Computed values

Formula, Space group, System, Functional, Remark, Result
amorphous InGaO_x (In/Ga = 1/1), -, "In atom (bonded to 5 O; 3.56 Å from the defect) at interstitial H (charge +1; as a hydroxyl; nearest metals In at 2.6 Å, In at 2.6 Å, In at 3.0 Å, In at 3.4 Å and In at 3.4 Å)", HSE06 on r2SCAN geometries, "such values missed their lab check, which had only other elements; a learned potential made the glass", ¹¹⁵In NQCC (C_Q) 199 MHz
β-gallia, C2/m, "Mg(Ga)–In(Ga), charge 0, spin 1/2, on the Ga site with 6 O at a mean 2.00 Å and the Ga site with 6 O at a mean 2.00 Å, about C1 symmetry, nucleus: Ga with 4 O at 1.81 to 1.91 Å, 1.91 Å from the atom with the most spin", DD-PBE0 on HSE06 geometries, -, ⁶⁹Ga nuclear quadrupole coupling eQV_zz/h 33.9 MHz; Voronoi spin population of the atom -0.005 electrons
baddeleyite-type hafnium dioxide, -, "point defect P(O), 3-fold O site, q = +1, relaxed to an off-site P_i–V_O-like geometry, no phonon–carrier scattering, defect density 1e20 cm⁻³", r2SCAN + T-matrix and Boltzmann transport, this method missed its lab check on dopants that give free carriers; the defect's scattering is probably a little low; the host's anharmonic force constants fit less well than usual, average defect scattering rate of 1.5 THz phonons from the force-constant difference alone 7.5 ns⁻¹; average defect scattering rate of 2 THz phonons from the force-constant difference alone 29 ns⁻¹; average defect scattering rate of 3 THz phonons from the force-constant difference alone 72 ns⁻¹; average defect scattering rate of 4 THz phonons from the force-constant difference alone 86 ns⁻¹; average defect scattering rate of 6 THz phonons from the force-constant difference alone 130 ns⁻¹; average defect scattering rate of 8 THz phonons from the force-constant difference alone 130 ns⁻¹
the gas-phase dissociative electron attachment e⁻ + CoCp(vtms) → CoCp⁻ + SiMe3(vinyl), -, vtms: vinyltrimethylsilane, B2GP-PLYP-D3(BJ)//ωB97X-D3(BJ), not checked against measurements; spin-contaminated; a structure keeps a stray imaginary mode, thermochemical threshold E_th(0 K) 0.72 eV
wurtzite GaN with 16.7% Ca and 16.7% Zr on the cation sublattice, -, "(0001) layer biaxially strained by 0%, one Ga₃₂Ca₈Zr₈N₄₈ quasirandom cell, no configurational averaging", r2SCAN+rVV10, this method missed its lab check, optical dielectric constant normal to the c-axis 5.96; optical dielectric constant along the c-axis 6.06
reaction Rh(cod)(Cp)* → Rh(cod)* + (Cp)* on Rh(211) precovered with 7.9 O per nm², -, "1.78 nm² cell, cod: 1,5-cyclooctadiene", harmonic transition-state theory on r2SCAN+rVV10//rev-vdW-DF2, "the same calculation in rev-vdW-DF2 missed its lab check on clean surfaces' barriers; the surface itself rearranges; the layer rearranges into a higher form than its reference, and a lower one may exist; an adsorbate's ring lies on the surface, and has nearly left its metal; the slab's lower magnetic state isn't used; may be too fast, as any rise to the separated fragments isn't counted", lg(k_fwd/s⁻¹) at 200 °C 10.9; lg(k_fwd/s⁻¹) at 300 °C 11.3; lg(k_fwd/s⁻¹) at 400 °C 11.6
pristine Cu(111), -, "band of the bend of CH bonded to two C and Cu (mixed with the C-C stretch of CH bonded to two C and Cu; C-C stretch of CH bonded to two C; the highest in wavenumber of 8 such; 2 modes per cell) at the reacting site after the step RuCp2 → Ru(C5H5)* + C5H5*, cell area 0.9 nm²", rev-vdW-DF2, such values missed their lab check in r2SCAN+rVV10; the product may have lower forms, intensity-weighted centroid of the harmonic frequencies 1380 cm⁻¹
bare wurtzite ZnO(101̄0) surface, -, "Si atom (in Cl3Si; bonded to 3 Cl, and to Zn of the surface) of the adsorbed product of the step Si2Cl6 → SiCl3* + SiCl3* (SiCl3 = trichlorosilyl), adsorbed at an areal density of 0.75/nm²", PBEsol ΔSCF on r2SCAN+rVV10 geometries, not checked against measurements; the product may have lower forms, chemical shift ΔE_b of the silicon 2p3/2 binding energy relative to silicon bonded to 3 chlorine atoms and to silicon in Si₂Cl₆ vapour -1.78 eV